DFT results

Task: estimate the HSE06 on r²SCAN geometries result for Zn₂SnO₄ (P₄₁₂₂) with 12.5% of the Sn sites occupied by Si (1.5×10²¹ cm⁻³) (periodic dopants in the neutral charge state, lattice vectors of the r2SCAN-relaxed undoped host, spin-orbit effects omitted) (remark: not checked against measurements).
Answer: valence band edge shift due to doping (lowest split component) 0.016 eV, lowest-sublevel spectral weight of the split valence band edge Ev 76 %, doping-induced shift of the second-lowest sublevel of the split valence band edge 0.176 eV and spectral weight carried by the second-lowest component of the split valence band maximum 18 %

Task: estimate the TASK on r²SCAN geometries result for Si₃Ge in the P-4m2 structure with 4.17% Tl occupancy of the Si sublattice (1.5×10²¹ cm⁻³) (long-range-ordered alloy, q = 0 dopant with periodic images, nearest neighbors 2 Si and 2 Ge, r2SCAN lattice of the undoped host, site point group mm2, no SOC) (remark: not checked against measurements; another form is close in energy, and other methods may prefer it).
Answer: valence band edge shift due to doping (lowest split component) -0.894 eV, lowest-sublevel spectral weight of the split valence band edge Ev 9 %, doping-induced shift of the second-lowest sublevel of the split valence band edge 0.319 eV, spectral weight carried by the second-lowest component of the split valence band maximum 41 %, shift on doping of the third-lowest level of the split valence band edge 0.407 eV and spectral weight of level 3 (third-lowest in energy) of the split valence band edge 39 %

Task: estimate the r2SCAN result for CdTe (space group F-43m) doped with 2.3×10²⁰ cm⁻³ Sb occupying 1.56% of the Te sublattice (regular array of uncharged dopant atoms, r2SCAN+rVV10-optimized cell of the undoped host, spin-orbit effects omitted) (remark: not checked against measurements; its carriers are neither clearly free nor bound; the valence band edge is ill-defined).
Answer: valence band edge shift due to doping (lowest split component) -0.168 eV, lowest-sublevel spectral weight of the split valence band edge Ev 26 %, doping-induced shift of the second-lowest sublevel of the split valence band edge 0.111 eV and spectral weight carried by the second-lowest component of the split valence band maximum 73 %

Q: What does TASK on r²SCAN geometries give for Zn-doped 3C-SiC (F-43m) with 3.12% of the C sites substituted (1.5×10²¹ cm⁻³) (periodic dopants in the neutral charge state, lattice vectors of the r2SCAN-relaxed undoped host, spin-orbit effects omitted) (remark: not checked against measurements; the valence band edge is ill-defined)?
A: The change in energy with doping of the lowest level split from the top of the valence band, for majority spin is -0.290 eV, the spectral weight of the lowest level of the split valence band edge (majority spin) is 77 %, the change in energy with doping of the next-to-lowest level split from the top of the valence band, for majority spin is 1.545 eV and the spectral weight of the 2nd-lowest sublevel of the split VB edge for majority spin is 19 %.

Q: What does TASK on r²SCAN geometries give for AlSb (space group F-43m) doped with 2.7×10²⁰ cm⁻³ Cd occupying 1.56% of the Al sublattice (regular array of uncharged dopant atoms, r2SCAN+rVV10-optimized cell of the undoped host, spin-orbit effects omitted) (remark: not checked against measurements)?
A: The valence band edge shift due to doping (lowest split component) is -0.315 eV, the lowest-sublevel spectral weight of the split valence band edge Ev is 13 %, the doping-induced shift of the second-lowest sublevel of the split valence band edge is 0.087 eV and the spectral weight carried by the second-lowest component of the split valence band maximum is 86 %.

Q: What does TASK on r²SCAN geometries give for In2O3 (Ia-3) with S on 1.04% of the O sites (4.8×10²⁰ cm⁻³) (periodic array of neutral dopants, at the undoped r2SCAN lattice, no spin-orbit coupling) (remark: not checked against measurements)?
A: The valence band edge shift due to doping (lowest split component) is -0.017 eV, the lowest-sublevel spectral weight of the split valence band edge Ev is 86 %, the doping-induced shift of the second-lowest sublevel of the split valence band edge is 0.039 eV and the spectral weight carried by the second-lowest component of the split valence band maximum is 8 %.

Q: What does HSE06 on r²SCAN geometries give for 4H-SiC (P63mc) with In on 1.56% of the Si sites (7.6×10²⁰ cm⁻³) (periodic array of neutral dopants, site beside 4 C (hexagonal), at the undoped r2SCAN lattice, site symmetry 3m, no spin-orbit coupling) (remark: not checked against measurements; another form is close in energy, and other methods may prefer it; its carriers are neither clearly free nor bound; the valence band edge is ill-defined)?
A: The change in energy with doping of the lowest level split from the top of the valence band, for minority spin is -0.157 eV, the VBM spectral weight in the lowest of its split levels (minority spin) is 56 %, the shift due to doping of the second-lowest minority-spin level arising from the splitting of the valence band maximum (VBM) is 0.385 eV and the spectral weight of the second-lowest VBM-derived level (minority spin) is 41 %.

Q: What does LAK on r²SCAN geometries give for Tl-doped 3C-SiC (F-43m) with 3.12% of the Si sites substituted (1.5×10²¹ cm⁻³) (periodic dopants in the neutral charge state, lattice vectors of the r2SCAN-relaxed undoped host, spin-orbit effects omitted) (remark: not checked against measurements; its carriers are neither clearly free nor bound; the valence band edge is ill-defined)?
A: The change in energy with doping of the lowest level split from the top of the valence band, for minority spin is -0.321 eV, the VBM spectral weight in the lowest of its split levels (minority spin) is 52 %, the shift due to doping of the second-lowest minority-spin level arising from the splitting of the valence band maximum (VBM) is 0.445 eV and the spectral weight of the second-lowest VBM-derived level (minority spin) is 43 %.

Task: estimate the r2SCAN result for Zn₂SnO₄ (P₄₁₂₂) with 25% of the Sn sites occupied by Mo (3.1×10²¹ cm⁻³) (periodic dopants in the neutral charge state, lattice vectors of the r2SCAN-relaxed undoped host, spin-orbit effects omitted) (remark: not checked against measurements).
Answer: change in energy with doping of the lowest level split from the top of the valence band, for majority spin -0.193 eV, spectral weight of the lowest level of the split valence band edge (majority spin) 22 %, change in energy with doping of the next-to-lowest level split from the top of the valence band, for majority spin 0.017 eV and spectral weight of the 2nd-lowest sublevel of the split VB edge for majority spin 71 %

Q: What does LAK on r²SCAN geometries give for 4H-SiC:Te (P63mc, 1.56% of C sites, [Te] = 7.6×10²⁰ cm⁻³) (neutral periodic dopants at a hexagonal site (4 Si neighbours), undoped r2SCAN lattice, m site symmetry, no spin-orbit) (remark: not checked against measurements; another form is close in energy, and other methods may prefer it; the valence band edge is ill-defined)?
A: The valence band edge shift due to doping (lowest split component) is -0.232 eV, the lowest-sublevel spectral weight of the split valence band edge Ev is 25 %, the doping-induced shift of the second-lowest sublevel of the split valence band edge is 0.067 eV, the spectral weight carried by the second-lowest component of the split valence band maximum is 43 %, the shift on doping of the third-lowest level of the split valence band edge is 0.322 eV and the spectral weight of level 3 (third-lowest in energy) of the split valence band edge is 22 %.

Task: estimate the HSE06 on r²SCAN geometries result for Zn₂SnO₄ (P₄₁₂₂) with 12.5% of the Zn sites occupied by W (3.1×10²¹ cm⁻³) (periodic neutral impurity centers of point group 2, first coordination shell of 6 O, pristine r2SCAN lattice vectors, non-SOC calculation) (remark: not checked against measurements; the valence band edge is ill-defined).
Answer: change in energy with doping of the lowest level split from the top of the valence band, for majority spin -0.202 eV, spectral weight of the lowest level of the split valence band edge (majority spin) 24 %, change in energy with doping of the next-to-lowest level split from the top of the valence band, for majority spin -0.153 eV, spectral weight of the 2nd-lowest sublevel of the split VB edge for majority spin 24 %, shift on doping of the third-lowest level into which the valence band edge splits, majority spin 0.017 eV and majority-spin spectral weight of the third-lowest split valence-band-edge level 23 %